Simulation summary

| crystal | system | functional | rise of the fragment of 1 Al and 1 Cl (at 141.13 fs) [Å] | rise of the fragment of 1 Al and 1 Cl (at 176.19 fs) [Å] | rise of the fragment of 1 Al and 1 Cl (at 213.66 fs) [Å] | rise of the fragment of 1 Al and 1 Cl (at 261.85 fs) [Å] | rise of the fragment of 1 Al and 1 Cl (at 312.49 fs) [Å] |
|---|---|---|---|---|---|---|---|
| clean Al(100) surface after addition of 6.3 Cl/nm² | recoil ejection of AlCl from the surface, kick along the outward normal to the group fragment of 1 Al and 1 Cl as a whole with ligands that it shared with its neighbours, which has 7 Al-Al and 1 Cl-Al bonds to the surface and whose Al lies 5.03 Å below the highest atom, 1.27 nm² cell at 0 K, one trajectory after a recoil of 4.885 eV | r2SCAN molecular dynamics | 3.52 | 4.02 | 4.50 | 5.03 | 5.52 |